Computed values

atomic Br adsorbed on Si-terminated C54-TiSi2(111) precovered with 8.8 Br per nm², 1.36 nm² cell by rev-vdW-DF2 (remark: the surface itself rearranges; the layer has a lower arrangement that the search missed; the search may have missed a lower arrangement of the layer; may include a further rebuilding of the surface; the layer is metastable) -> smallest bond length between Br of the adsorbate and Ti of the surface 2.64 Å, smallest bond length between Br of the adsorbate and Si of the surface 2.67 Å
SiBr<sub>4</sub> adsorbate on a hydroxylated TiO<sub>2</sub>(001) anatase surface with a terminal OH coverage of 4.7 per nm², coverage 0.78 per nm², intact by r2SCAN+rVV10 (remark: the real surface's reconstruction is left out) -> shortest Br_ads–Ti_surf bond distance 2.63 Å, shortest Si_ads–O_surf bond distance 1.65 Å, smallest H-acceptor separation among surface-donated O-H···Br hydrogen bonds 2.43 Å, largest change in bromine-silicon bond length on adsorption 0.393 Å
SiBr<sub>2</sub>/TiSi(210) adsorption system (Si-terminated surface, crystal axes chosen so that b < c < a) by rev-vdW-DF2 -> smallest bond length between Br of the adsorbate and Ti of the surface 2.69 Å, smallest bond length between Si of the adsorbate and Ti of the surface 2.44 Å, shortest Si(adsorbate)–Si(surface) bond length 2.82 Å, r<sub>max</sub>(Br–Si), adsorbate-internal bonds 2.44 Å